DFT results

[r²SCAN+rVV10] Cs adatom on free-standing 1L 1H-WSe₂ with a V_W + 3V_Se defect complex of adjacent sites, cut from the upper face, at the transition state for passing through (remark: the saddle is unconfirmed): deformation energy of the sheet = 2.55 eV